Simulation summary

* F-terminated α-Al2O3(0001) (15.3 F/nm²), reaction Al* + 3 F* + SiI4(g) → Al vacancy + AlF2I(g) + SiFI3(g) at a top Al atom (originally bonded to 3 O and 3 F), 1.37 nm² cell: HSE06-D3(BJ)//r2SCAN+rVV10 (remark: r2SCAN+rVV10 missed its lab check on which materials etch) overall reaction energy, normalised to the number of atoms removed 4.44 eV
* bulk solid phase of AlF3 (space group R-3c), etch reaction AlF3(s) + HNMe2(g) → AlF2(NMe2)(g) + HF(g): RPBE//r2SCAN+rVV10 (remark: only r2SCAN+rVV10 has a lab check's verdict) overall reaction energy, normalised to the number of atoms removed 2.73 eV